{"formula": "Li₂PdO₂", "sg": "Immm", "case": "C(O), at the allowed chemical potentials that minimize its formation energy", "xc": "r2SCAN with HSE06 band edges", "remark": "further charges may be stable", "formation energy with Fermi level in mid gap [eV]": 5.67}
{"formula": "ZrGe2", "sg": "Cmcm", "case": "(021) surface, ending in Ge over Ge and Zr", "xc": "r2SCAN", "tensile surface stress averaged over directions [N/m]": 2.4}
{"formula": "Hf3N4", "sg": "C2/m", "case": "self-trapped hole", "xc": "r2SCAN", "remark": "no self-trapped carrier was found", "trapping energy [eV]": 0.00}
{"formula": "Ba2InSbSe5", "sg": "Cmc21", "case": "Te on Sb's site", "xc": "r2SCAN+rVV10 with HSE06 band edges", "remark": "further charges may be stable; By its imaginary polar vibration the perfect crystal would distort at 0 K, and these numbers are for the undistorted form", "zero phonon line (hole capture at charge -1) [eV]": 0.79, "relaxation energy (hole capture at charge -1) [eV]": 0.54, "mean phonon energy (hole capture at charge -1) [meV]": 12, "lower bound on the Huang Rhys factor (hole capture at charge -1)": 44.6, "classical barrier to nonradiative capture (hole capture at charge -1) [eV]": 0.03}